DFT results

Sn3Ge3Pb2 (R3m) by GGA-PBEsol -> heat of formation 0.15 eV/atom
TaTi3C2 (Pm), on the lattice of HfTi3C2 by HSEsol -> density of electronic states g(E) within roughly 0.2 eV on either side of the Fermi level 0.544 states/eV per atom
Ga2CuAuO4 (P-6m2), in the AgCuGa2O4 lattice by r²SCAN -> lowest zone-center optical phonon frequency (negative if imaginary) 51.34 cm⁻¹
Zn6CuFe (P4/mmm) by TASK (remark: not the ground state) -> density of electronic states g(E) within roughly 0.2 eV on either side of the Fermi level 0.325 states/eV per atom, spin polarization near the Fermi level -45.28 %, largest on-site spin moment 2.765 μB
TaNb3C4 (Pm-3m) by GGA-PBEsol -> lowest zone-center optical phonon frequency (negative if imaginary) 171.4 cm⁻¹
Sn4Ge3Pb3 (R3m) by GGA-PBEsol -> density of electronic states g(E) within roughly 0.4 eV on either side of the Fermi level 0.177 states/eV per atom, max. Γ phonon freq. (computed cell) 207.6 cm⁻¹
InScN2 (R-3m), +0.75% biaxial strain parallel to (0001) by HSE -> calculated minimum direct band gap 2.633 eV
Zr4TeSe3 (I4mm) by GGA-PBEsol -> density of electronic states g(E) within roughly 0.4 eV on either side of the Fermi level 0.569 states/eV per atom, max. Γ phonon freq. (computed cell) 234.7 cm⁻¹, enthalpy of mixing ΔH_mix from the P4/nmm end members ZrSe and ZrTe 18.74 meV/atom
FeZrBa2O6 (Fm-3m) by MS-B86bl -> net spin moment 0.20 μB/atom
As4Se3 (R-3m) by r2SCAN+D3(BJ) (remark: without LO-TO splitting) -> ω_max(Γ) 287 cm⁻¹
alpha-magnesium metal by r²SCAN -> lattice parameter a 3.192 angstrom, c lattice constant 5.112 angstrom, mass density 1.790 g/cm3, ⟨d_NN⟩ 3.151 angstrom, min. Mg–1NN distance 3.151 angstrom, maximum distance from Mg to its first-shell neighbors 3.192 angstrom [experimental value: a = 3.2, c = 5.2 Å (hcp, 298 K), density = 1.74 g/cm³ (cast)]
B2 rhodium aluminide (Pm-3m), +1% biaxial strain parallel to (111) by GGA-PBEsol -> lowest zone-center optical phonon frequency (negative if imaginary) 272.1 cm⁻¹
MoW2V2Ta (Amm2), in the TaNb2W2Mo lattice by r²SCAN -> electron-phonon coupling constant λ 0.688, mean free path of electrons at 300 K 4.590 nm
Zn2Mg2Cs4As3P (Fmm2) by HSE -> calculated minimum direct band gap 1.246 eV, directionally averaged hole effective mass (harmonic mean) 0.564 m₀
AlSe (R3m) by DFT-LDA -> heat of formation -0.69 eV/atom
Al3Ag (P2/c) by PET-OMat-S (machine-learned potential) -> heat of formation 0.00 eV/atom
AlCo2Ga (Fm-3m) by HISS -> atomic volume 11.0 Å³ per atom
CGe3Si8 (P3m1) by GGA-PBEsol -> heat of formation 0.19 eV/atom
Ag2HgSnS2Se2 (C2) by GGA-PBEsol -> bulk modulus B_0 55 GPa
Pd6Ti2ZrMg3 (Immm) by r²SCAN -> mass density 7.676 g/cm3, ⟨d_NN⟩ 2.718 angstrom, lattice parameter a 4.508 angstrom, cell length b 6.382 angstrom, c lattice constant 13.51 angstrom, average bond length from Zr to its 8 closest atoms 2.820 angstrom
V5Fe (P4/mmm), on the lattice of Ta5Fe by DFT-LDA (remark: doubtful) -> calculated band gap E_g 0.00 eV
Al2CaSb2 (R-3m), in the CaAl2As2 lattice by HSE -> calculated band gap E_g 0.29 eV
Zn2MgP2 (P-3m1) by SevenNet-l3i5 (machine-learned potential) (remark: without LO-TO splitting) -> ω_max(Γ) 256 cm⁻¹
ZnPtSrSi2 (F222) by r²SCAN -> lattice parameter a 5.957 angstrom, cell length b 5.983 angstrom, c lattice constant 10.29 angstrom, mass density 7.325 g/cm3, ⟨d_NN⟩ 2.627 angstrom, average bond length from Pt to its 4 closest atoms 2.502 angstrom